Calculated properties

AuVO3 (space group Cmcm); r²SCAN; magnetization M: 0.00 μB/atom